(0 1 0) CdZn2S3 surface (space group #9), terminated by CdZnS over S, from the bulk band edges by DFT-HSE06 -> IP 6.66 eV
(0 0 1) α-barium aluminum pentafluoride surface, terminated by 2 F over Ba, from the bulk band edges by DFT-r2SCAN -> IP 7.75 eV